Calculated properties

According to PBEsol, orthorhombic TiNbMo₂ in Imm2 (-0.8% uniaxial strain along [100]) has a mean atomic volume of 15.8 A^3/atom.

According to PBEsol, rhombohedral BiAl₃O₆ in R3 has a me* of 0.60 mₑ.

According to PET-OMat-S (machine-learned potential), tetragonal In₃Al₂P₅ in I-4m2 (-1% biaxial strain in the (001) plane) has a mean atomic volume of 23.8 A^3/atom.

At the LDA level, LiHgP in F-43m (+1% biaxial strain in the (111) plane) (remark: doubtful: the k-mesh, or the interpolation on it, may be too coarse; without LO-TO splitting) shows a highest phonon wavenumber at q = 0 (without LO–TO splitting) of 271 cm-1.